| Formula | Symmetry | Case | Functional | Remark | Result |
|---|---|---|---|---|---|
| an extra Li atom in amorphous AlN | - | Fermi level at mid-gap | DD-PBE0 on r2SCAN geometries | not checked against measurements; a learned potential made the glass | minimum-energy charge state q 1 e |
| interstitial Zn in a-SiOₓ with stoichiometry parameter x = 1.5 | - | Fermi level at mid-gap | DD-PBE0 on r2SCAN geometries | not checked against measurements; the glass is a bond-switching model; no lower charge was tried | minimum-energy charge state q 0.00 e |
| interstitial Ag impurity in a-Si:H with hydrogen concentration of 10 at.% | - | Fermi level at mid-gap | PBEsol on r2SCAN geometries | not checked against measurements; a learned potential made the glass; no lower charge was tried | minimum-energy charge state q -1 e |
| elemental silicon (Si) | Fd-3m, #227 | Bi replacing Si at the 90° Lomer dislocation, Burgers vector 1/2⟨110⟩, line along ⟨110⟩, glide plane (001), core structure: 5/7 ring, one defect per 15.4 Å of line | HSE06 on r2SCAN geometries | not checked against measurements; the crystal between the cell's cores is strongly sheared | lowest-formation-energy charge state in the dislocation core, E_F at midgap 1 e; most stable charge state in the bulk with the Fermi level at mid-gap 1 e; ε(+1/0) − E_VBM,bulk at the core 0.67 eV |
| interstitial Cd impurity in hydrogenated silicon nitride dielectric (amorphous SiN:H, [H] = 20 at.%) | - | Fermi level at mid-gap | r2SCAN | not checked against measurements; the glass is a bond-switching model; no lower charge was tried | minimum-energy charge state q 0.00 e |
| interstitial Al in amorphous TiO2 | - | Fermi level at mid-gap | DD-PBE0 on r2SCAN geometries | not checked against measurements; a learned potential made the glass | minimum-energy charge state q 3 e |
| interstitial Li in a-SiOₓ with stoichiometry parameter x = 1.75 | - | Fermi level at mid-gap | HSE06 on r2SCAN geometries | not checked against measurements; the glass is a bond-switching model | minimum-energy charge state q 1 e |
| Zn interstitial defect in hydrogenated a-C with 36 at.% H | - | Fermi level at mid-gap | r2SCAN | not checked against measurements; the glass is a bond-switching model; no lower charge was tried | minimum-energy charge state q 0.00 e |